Formula & Space group & System & Theory & Remark & Result \\
\hline
NiSi2 & Fm-3m & Ir on Si's site & PBEsol on r2SCAN geometries & not checked against measurements; may not be converged with the cell's size & solution energy (against bulk Ir and bulk Si) -0.52 eV \\
cubic RuTi & #221 & cadmium dopant on a ruthenium site, Δμ$_i$ ≤ 0 and vacancy E$_f$ ≥ 0 as the only bounds on the rich limits, no limits from other compounds & RPBE on r2SCAN geometries & not checked against measurements & solution energy (Ru-rich, Cd from bulk Cd) 2.56 eV; solution energy (Ti-rich, Cd from bulk Cd) 1.08 eV \\
tetragonal Ti$_2$N & #136 & chromium dopant on a titanium site, Δμ$_i$ ≤ 0 and vacancy E$_f$ ≥ 0 as the only bounds on the rich limits, no limits from other compounds & PBEsol on r2SCAN geometries & not checked against measurements & solution energy (Ti-rich, Cr from bulk Cr) 1.54 eV; solution energy (N-rich, Cr from bulk Cr) -0.67 eV \\
Fe interstitial in hydrogenated amorphous silicon nitride (a-SiN:H, 20 at.% H) & - & net charge +1, Fermi energy at midgap, cell average over ground-state sites & r2SCAN meta-GGA & not checked against measurements; the glass is a bond-switching model; the glass settled further in some cells & solution energy (against bulk Fe) 2.31 eV; solution energy (against a free Fe atom) -2.32 eV \\
hexagonal Ti$_5$Si$_3$ & #193 & B at a vacancy trap on the Si sublattice, relative to the defect-free crystal, B adjacent to 9 Ti, B$_2$H$_6$ as B source and H$_2$ as by-product, pure Si as reservoir for the removed Si & r2SCAN meta-GGA & not checked against measurements & solution energy (without zero-point energy) 1.36 eV; solution energy (with zero-point energy) 0.99 eV \\
hexagonal WC & #187 & Cl at a vacancy trap on the C sublattice, Cl with 6 W and 8 C neighbors, including C vacancy formation, chemical potentials from gaseous Cl$_2$ for Cl and the pure element for C & r2SCAN meta-GGA & not checked against measurements & solution energy (without zero-point energy) 3.27 eV; solution energy (with zero-point energy) 3.33 eV \\
Nb4N3 & I4/mmm & Cr on Nb's site, the lowest of the inequivalent sites & r2SCAN meta-GGA & not checked against measurements & solution energy (against bulk Cr and bulk Nb) 1.20 eV \\